Crystal	Space group	Case	Method	Remark	Result
initially bare Nb(110), after adsorbing 6.5 I per nm²	-	removal of one surface atom as Nb(g), 0.92 nm² cell	RPBE//r2SCAN+rVV10	not checked against measurements; an upper bound	removal energy of the most easily removed site found, with surface species providing any ligands 7.38 eV
vanadium trialuminide	#139	cleavage fracture on (100) planes, D022 structure	r2SCAN	this method missed its lab check; r2SCAN probably overstates the clean faces' magnetism; leaves out plastic flow and lattice trapping	minimum Griffith mode-I fracture toughness over crack-front directions 1.01 MPa m^0.5; Griffith K_Ic for the toughest crack-front direction 1.02 MPa m^0.5